Simulation summary

formula; symmetry; case; method; remark; result
PtSc2; Pnma, #62; structure optimized with r2SCAN, axes chosen so that c > a > b; LAK; -; "(ρ₀λ)_a, constant mean free path 37.1 ×10⁻¹⁶ Ω m²; (ρ₀λ)_b, constant mean free path 18.2 ×10⁻¹⁶ Ω m²; product of bulk resistivity and electron mean free path for current along c, with constant mean free path 18.9 ×10⁻¹⁶ Ω m²; resistivity × mean free path (constant MFP, based on direction-averaged conductivity) 22.3 ×10⁻¹⁶ Ω m²"
reaction Ir(CH2CHCH2)3(g) + AlH3(N(CH3)3)(g) → IrAl(s) + 11/2 C2H4(g) + HCN(g) + 2 H2(g); -; -; rev-vdW-DF2; this method missed its lab check, putting depositions too far uphill; "electronic energy change of the reaction, ΔE 0.94 eV; thermodynamic driving force as ΔG of reaction at 200 °C, each gas at 1 bar -4.30 eV; thermodynamic driving force as ΔG of reaction at 300 °C, each gas at 1 bar -5.27 eV; thermodynamic driving force as ΔG of reaction at 400 °C, each gas at 1 bar -6.25 eV"